Calculated properties

[DFT (r2SCAN)] interstitial B at the coincidence interface of C54 TiSi2(001) with Si-terminated 3C-SiC(111), a single solute atom per 0.59 nm², 3:7 in-plane cell ratio, misoriented by 10.7°, SiC strained 1.6%/1%, shortest axis taken as a and longest as c (remark: not checked against measurements; an idealized interface, with no sites tried inside the SiC; may depend strongly on the coverage; a lower, rearranged form isn't counted): free-surface segregation energy from an interstitial site in bulk TiSi2 (negative if bound) (solute on the TiSi2 fracture surface) = -0.94 eV